Calculated properties

Task: estimate the DFT-r2SCAN result for trigonal TlCu2Te2 (P-3m1).
Answer: density 7.54 g/cm³, energy above competing phases 32 meV/atom and states at Fermi level 0.46 per eV per atom

Task: estimate the r2SCAN+rVV10 result for Li2CdTiTe4 (I-42m).
Answer: density 4.52 g/cm³, energy above competing phases 117 meV/atom and cohesive energy 3.20 eV/atom

Task: estimate the HSE06+D3 result for B15PN16 (Cmc21).
Answer: density 2.38 g/cm³

Q: What does DFT-r2SCAN give for triclinic Lu7GeNb7WO32 (P1)?
A: The density is 7.65 g/cm³, the energy above competing phases is 32 meV/atom and the cohesive energy is 6.93 eV/atom.